When NaBVO4 (#82) is calculated with HISS, the lowest optical phonon at the zone centre (negative if imaginary) is 133.7 cm⁻¹.
We ran PET-OMat-S (machine-learned potential) on In5PAsSb3 (#160) and found that its lowest optical phonon at the zone centre (negative if imaginary) is 24.72 cm⁻¹.
We ran GGA-PBEsol on Hf2PbC (#194) and found that its lowest optical phonon at the zone centre (negative if imaginary) is 45.00 cm⁻¹.
We ran r²SCAN on CdZn4S3Te2 (#160) (at 1 GPa) and found that its lowest optical phonon at the zone centre (negative if imaginary) is 27.59 cm⁻¹.
When Ag3Co (#139) is calculated with DFT-LDA (remark: not the ground state; doubtful: differences from other cells or methods may come from unequal k-meshes, smearings or other settings), the lowest optical phonon at the zone centre (negative if imaginary) is 138.7 cm⁻¹.
We ran HSE on LuCo2Ge2 (#139) and found that its lowest optical phonon at the zone centre (negative if imaginary) is 108.9 cm⁻¹.
When Cs2MgTiTe4 (#121) is calculated with r²SCAN, the lowest optical phonon at the zone centre (negative if imaginary) is 38.76 cm⁻¹, the mean electronic relative permittivity is 5.325 and the long-wavelength refractive index (mean over directions) is 2.308.
We ran r²SCAN on Cu2ThSb2 (#164) and found that its lowest optical phonon at the zone centre (negative if imaginary) is 60.83 cm⁻¹.
We ran GGA-PBEsol on CaScCu2Ge2 (#164) and found that its lowest optical phonon at the zone centre (negative if imaginary) is 47.37 cm⁻¹, its resistivity from phonons at 300 K (in the basal plane) is 30.79 μΩ cm, its resistivity from phonons at 300 K (along c) is 100.6 μΩ cm, its electron-phonon coupling constant λ is 0.657 and its electrons' mean free path at 300 K is 7.000 nm.
When Zr2Co2Ag (#71) ((001) in-plane biaxial strain of +1.5%, no out-of-plane cell relaxation) is calculated with r²SCAN, the lowest optical phonon at the zone centre (negative if imaginary) is 104.8 cm⁻¹.
We ran r²SCAN on La3In2Ga (#164) (uniaxial strain ε = -1.5% along [11-20]) and found that its lowest optical phonon at the zone centre (negative if imaginary) is 58.35 cm⁻¹.
We ran r²SCAN on In5AlAs3Bi3 (#156) (uniaxial strain ε = -2% along [11-20]) and found that its lowest optical phonon at the zone centre (negative if imaginary) is 18.75 cm⁻¹.
We ran HSE on SrFe2Sb2 (#164) (remark: doubtful: it relaxed to a cell whose proportions differ from the given one's by over 8%) and found that its lowest optical phonon at the zone centre (negative if imaginary) is -216.5 cm⁻¹.
When MgCd5Te6 (#21) (sheared by +4.5% between the [010] and [001] axes) is calculated with r²SCAN, the lowest optical phonon at the zone centre (negative if imaginary) is 35.52 cm⁻¹.
When Ni2AuGa (P4/mmm) (+1.2% biaxial strain in the (001) plane) is calculated with r²SCAN, the lowest optical phonon at the zone centre (negative if imaginary) is 96.63 cm⁻¹.
When Y3ZnAl3Si2 (#189) is calculated with HSE, the lowest optical phonon at the zone centre (negative if imaginary) is 119.2 cm⁻¹.
We ran r²SCAN on Nb3MoRu2 (#65) ((001) in-plane biaxial strain of +1.5%, no out-of-plane cell relaxation) and found that its lowest optical phonon at the zone centre (negative if imaginary) is 110.2 cm⁻¹.
We ran MACE-MPA-0 (machine-learned potential) on Ti3Ni (#123) and found that its lowest optical phonon at the zone centre (negative if imaginary) is 146.2 cm⁻¹.
When LaNiAs (#109) (lattice fixed to that of LaPtAs) is calculated with SevenNet-0 (machine-learned potential), the lowest optical phonon at the zone centre (negative if imaginary) is 47.81 cm⁻¹.
We ran MACE-MPA-0 (machine-learned potential) on BaPdGe3 (#107) (at 2 GPa) and found that its lowest optical phonon at the zone centre (negative if imaginary) is 84.82 cm⁻¹.
We ran r²SCAN on LaScNi2Sn2 (#164) and found that its lowest optical phonon at the zone centre (negative if imaginary) is 90.10 cm⁻¹.
We ran GGA-PBEsol on AuPd3In2 (#38) and found that its lowest optical phonon at the zone centre (negative if imaginary) is 44.06 cm⁻¹, its electron-phonon coupling constant λ is 0.244 and its electrons' mean free path at 300 K is 15.22 nm.
We ran r²SCAN on NaHg2AlS4 (#121) and found that its lowest optical phonon at the zone centre (negative if imaginary) is 16.56 cm⁻¹.
When Mg2CdZn2O5 (#44) is calculated with PET-OMat-S (machine-learned potential), the lowest optical phonon at the zone centre (negative if imaginary) is 64.01 cm⁻¹, the mean lattice thermal conductivity at 300 K is 17.01 W/(m K) and the mean lattice thermal conductivity at 300 K with a single isotope of each element is 18.00 W/(m K).
When Cs2PuCl6 (P-3m1) is calculated with GGA-PBEsol, the lowest optical phonon at the zone centre (negative if imaginary) is 38.39 cm⁻¹.
We ran r²SCAN on InAlS2 (#15) and found that its lowest optical phonon at the zone centre (negative if imaginary) is 32.96 cm⁻¹.
We ran GGA-PBEsol on MgPt6Al (#123) and found that its lowest optical phonon at the zone centre (negative if imaginary) is 75.93 cm⁻¹, its resistivity from phonons at 300 K (in the basal plane) is 16.88 μΩ cm, its resistivity from phonons at 300 K (along c) is 18.20 μΩ cm, its electron-phonon coupling constant λ is 0.454 and its electrons' mean free path at 300 K is 5.601 nm.
We ran Stillinger-Weber (force field) on Cd4HgSe5 (I-4m2) and found that its lowest optical phonon at the zone centre (negative if imaginary) is 46.71 cm⁻¹.
When ScNi4Au (F-43m) (+3.6% uniaxial strain along [111], other dimensions held) is calculated with PET-MAD-S 1.6 (machine-learned potential), the lowest optical phonon at the zone centre (negative if imaginary) is 101.5 cm⁻¹.
When Cs2N3I (#127) is calculated with r²SCAN, the lowest optical phonon at the zone centre (negative if imaginary) is 42.11 cm⁻¹.
We ran GGA-PBEsol on Sc2ZnAl (#123) ((110)-plane biaxial strain: +1%) and found that its lowest optical phonon at the zone centre (negative if imaginary) is 149.6 cm⁻¹.
When Heusler HfCo2Ga is calculated with GGA-PBEsol, the lowest optical phonon at the zone centre (negative if imaginary) is 190.8 cm⁻¹.